kagome KV3Sb5: calculated and measured properties

Band gap. Calculations give 0.00 eV with r2SCAN+rVV10 and 0.00 eV with r2SCAN. Experiment gives 0 eV (a metal, no gap).